In7Te10 (R32)
functional: r2SCAN+rVV10
splitting of the top two valence bands: 0.10 eV

rhombohedral TlSmSe2 (R-3m)
functional: r2SCAN+rVV10
splitting of the top two valence bands: 1.03 eV

rhombohedral Bi3ScO6 (R-3)
functional: r2SCAN meta-GGA
splitting of the top two valence bands: 0.16 eV

CaZnO2 (Pnma)
functional: r2SCAN meta-GGA
splitting of the top two valence bands: 0.00 eV

orthorhombic CaBi2S4 (Pnma)
functional: r2SCAN+rVV10
splitting of the top two valence bands: 0.03 eV

monoclinic Li2PbSiSe3S (Cm)
functional: r2SCAN meta-GGA
splitting of the top two valence bands: 0.24 eV

trirutile-type Li2GeF6
functional: r2SCAN meta-GGA
splitting of the top two valence bands: 0.06 eV

HgH2SeBr2 (Cmc21)
functional: r2SCAN+rVV10
splitting of the top two valence bands: 0.03 eV

MgGeF6 (R-3)
functional: r2SCAN meta-GGA
splitting of the top two valence bands: 0.00 eV

K2ZnPt2O6 (C2/m)
functional: r2SCAN meta-GGA
splitting of the top two valence bands: 0.00 eV

monoclinic C8H7NO2 (P21)
functional: r2SCAN+rVV10
splitting of the top two valence bands: 0.00 eV

alpha-CsHF2 (I4/mcm)
functional: r2SCAN meta-GGA
splitting of the top two valence bands: 0.02 eV

monoclinic RbThTe2Cl (P21/m)
functional: r2SCAN+rVV10
splitting of the top two valence bands: 0.12 eV

tetragonal Rb2HgGeO4 (I-4)
functional: r2SCAN meta-GGA
splitting of the top two valence bands: 0.29 eV

triclinic BaMgZn2F8 (P-1)
functional: r2SCAN meta-GGA
splitting of the top two valence bands: 0.02 eV

monoclinic CdAl2I8 (C2/m)
functional: r2SCAN+rVV10
splitting of the top two valence bands: 0.05 eV

CH6GeI3N3 (P21/c)
functional: r2SCAN+rVV10
splitting of the top two valence bands: 0.00 eV

trigonal Li2SnN2 (P-3m1)
functional: r2SCAN meta-GGA
splitting of the top two valence bands: 0.00 eV

Cs2KIrO6 (Fm-3m)
functional: r2SCAN meta-GGA
splitting of the top two valence bands: 0.00 eV

tetragonal CsAuSe2 (P4/mbm)
functional: r2SCAN+rVV10
splitting of the top two valence bands: 0.00 eV

trigonal BaAlIO6 (P312)
functional: r2SCAN meta-GGA
splitting of the top two valence bands: 0.02 eV

tetragonal RbInSnCl4 (I4mm)
functional: r2SCAN+rVV10
splitting of the top two valence bands: 2.21 eV

rhombohedral Mg3MoO6 (R3)
functional: r2SCAN meta-GGA
splitting of the top two valence bands: 0.00 eV

orthorhombic Ca2SiS4 (Fddd)
functional: r2SCAN meta-GGA
splitting of the top two valence bands: 0.28 eV